Calculations on In<sub>3</sub>Ga<sub>3</sub>S<sub>2</sub>Te<sub>4</sub> [Cm] with DFT (LDA) yield a m<sub>e</sub>* of 0.30 m₀.

Calculations on Ta<sub>Sc</sub> in ScTiNi [Pnma] (1 in 8) with vdW-DF-cx yield a density of states within about 0.4 eV of the Fermi energy of 0.857 states/eV per atom.

With DFT (r2SCAN), we obtain for a thin (100)-oriented layer of ZrPd<sub>2</sub>Zn<sub>2</sub> (about 11 Å thick (on the ordered crystal's own axes), with Pt for the outermost Pd) a density of states within about 0.2 eV of the Fermi energy of 0.659 states/eV per atom.

Calculations on U<sub>4</sub>CoPt<sub>3</sub>Sn<sub>2</sub> [Amm2] with DFT (PBEsol) yield a mean Pt–neighbor distance (9 nearest neighbors) of 2.905 Å.

Calculations on ScNbPd<sub>14</sub> [P4/mmm] with DFT (r2SCAN) yield a density of states within about 0.4 eV of the Fermi energy of 0.921 states/eV per atom.

With DFT (LDA), we obtain for TaNb<sub>6</sub>C<sub>2</sub>N<sub>5</sub> [P-6m2] (remark: doubtful: it includes the strain energy of another functional's geometry) a formation energy per atom of -1.22 eV per atom.

With DFT (r2SCAN), we obtain for IrPt [I4<sub>1</sub>/amd] an average volume per atom of 14.7 Å³/atom.

Calculations on CuAs<sub>3</sub>O<sub>8</sub> [C2/m] with SCAN+rVV10 yield a calculated E<sub>gap</sub> (HOMO-LUMO) of 0.000 eV.

With DFT (PBEsol), we obtain for Ga<sub>Co</sub> (next to 8 Fe and 4 Pt) in Fe<sub>6</sub>Co<sub>3</sub>Pt<sub>4</sub>Ni<sub>3</sub> [Cmmm] (1 in 6) a density of states within about 0.4 eV of the Fermi energy of 0.851 states/eV per atom, a spin polarization around the Fermi energy of -39.07 %, a cell spin magnetic moment of 47.83 μ_B and a maximum local spin moment of 2.829 μ_B.

Calculations on Pt<sub>Pd</sub> (8-fold site) in CoPd<sub>3</sub>Se<sub>6</sub> [R-3] (1 in 12) with DFT (r2SCAN) yield a lattice parameter along the a axis of 6.367 Å, an average distance from the dopant site to its 8 nearest neighbors of 2.682 Å and a relative change in mean atomic volume of -0.249 %.

With DFT (r2SCAN), we obtain for a neutral Sb vacancy in a sheet of MgSb2F8 (33-atom cell) a valence band maximum below the vacuum level of 7.69 eV.

With PET-OMat-S (machine-learned potential), we obtain for the (11-20) facet of ordered LiMg<sub>0.5</sub>Zn<sub>0.5</sub>N [R3m] (5.2 Å film) a surface formation energy of 1.18 J m-2.

Calculations on V<sub>Na</sub><sup>×</sup> in K<sub>2</sub>NaBP<sub>2</sub> [C2/m] (36-atom cell) with B3LYP (remark: doubtful: the k-mesh, or the interpolation on it, may be too coarse) yield a calculated largest energy gap near the Fermi level of 2.207 eV, a cell spin magnetic moment of 1 μ_B and a maximum local spin moment of 0.096 μ_B.

With hybrid DFT (HSE06), we obtain for the (10-11) facet of SrMn<sub>2</sub>F<sub>6</sub> [P-31m] (7.0 Å film) an E<sub>vac</sub> − E<sub>CBM</sub> of 1.92 eV.

Calculations on Sr2RhAgN [P4/mmm] with r2SCAN+SOC yield a density of states within about 0.4 eV of the Fermi energy of 0.381 states/eV per atom.

Calculations on V<sub>Nb</sub><sup>×</sup> (next to 5 Ge and 5 Pt) in NbPtGe [P2<sub>1</sub>/m] (36-atom cell) with r2SCAN+SOC yield a density of states within about 0.4 eV of the Fermi energy of 0.495 states/eV per atom.

With DFT (r2SCAN), we obtain for the (010) facet of Sc<sub>3</sub>TeSe [P2<sub>1</sub>/m] (7.8 Å film) a surface formation energy of 1.03 J m-2.

Calculations on the (11-20) facet of ordered CaAuP<sub>0.5</sub>Sb<sub>0.5</sub> [P3m1] (4.4 Å film) with DFT (PBEsol) yield a calculated band gap of 0.66 eV.

With hybrid DFT (HSE06), we obtain for SrMgCu<sub>2</sub> [P6<sub>3</sub>/mmc] a density of states within about 0.4 eV of the Fermi energy of 0.399 states/eV per atom.

With DFT (r2SCAN), we obtain for In substituting for Zn in Zn2MnPN4 [Fmm2] (1 in 8) a substitution energy of 0.50 eV.

With DFT (r2SCAN), we obtain for Mg<sub>Zn</sub> (site 2 of 2) in willemite (Zn<sub>2</sub>SiO<sub>4</sub>) (1 in 12) a lattice parameter along the a axis of 13.95 Å, a c-axis length of 9.294 Å, an average distance from the dopant site to its 4 nearest neighbors of 1.942 Å and a relative change in mean atomic volume of 0.018 %.

With BEEF-vdW, we obtain for V<sub>P</sub><sup>×</sup> (next to 1 Al, 2 Ga and 1 P) in ordered Ga<sub>0.5</sub>Al<sub>0.5</sub>P [P2<sub>1</sub>/m] (32-atom cell, from the pure elements) (remark: doubtful: it includes the strain energy of another functional's geometry) an E<sub>form</sub> of 2.29 eV.

Calculations on Ir<sub>Ru</sub> in L12 NbRu<sub>3</sub> (1 in 24) with DFT (r2SCAN) yield a density of states within about 0.4 eV of the Fermi energy of 1.028 states/eV per atom.

With hybrid DFT (HSE06), we obtain for the (001) surface of MnAsSe [P21/c] (5.3 Å film) (remark: doubtful: it includes the strain energy of another functional's geometry) a surface formation energy of -0.07 J m-2.

Calculations on CdSn<sub>5</sub>S<sub>6</sub> [C2/m] with DFT (r2SCAN) yield a crystallographic density D<sub>x</sub> of 5.135 g cm⁻³, an average nearest-neighbor distance of 2.751 Å, a lattice parameter along the a axis of 7.110 Å, a unit cell dimension b of 12.13 Å, a c-axis length of 7.132 Å and a conventional-cell β of 109.2 degrees.

Calculations on RuRh2Co2Al5 [Cm] with hybrid DFT (HSE06) yield a calculated band gap of 0.00 eV.

With DFT (PBEsol), we obtain for Ca<sub>3</sub>ZnCd<sub>3</sub> [Imm2] an average volume per atom of 26.0 Å³/atom.

With DFT (r2SCAN), we obtain for MnZn<sub>2</sub>N<sub>3</sub> [Cmc2<sub>1</sub>] (remark: not the ground state) an average volume per atom of 11.2 Å³/atom.

Calculations on the (001) surface of Mg2C3 [Pnnm] (3.7 Å film) with DFT (LDA) (remark: doubtful: it includes the strain energy of another functional's geometry) yield a surface formation energy of 1.06 J m-2.

With r2SCAN+rVV10, we obtain for Mg<sub>Ta</sub> in TaS<sub>2</sub> [R-3m] (1 in 8) (remark: doubtful) a density of states within about 0.4 eV of the Fermi energy of 0.355 states/eV per atom.

With DFT (r2SCAN), we obtain for BaCa3Se4 [Imma] a calculated band gap of 2.44 eV.

Calculations on the (100) facet of SrAu<sub>5</sub>Ga [I-4m2] (10.7 Å film) with hybrid DFT (HSE06) yield a density of states within about 0.2 eV of the Fermi energy of 0.248 states/eV per atom.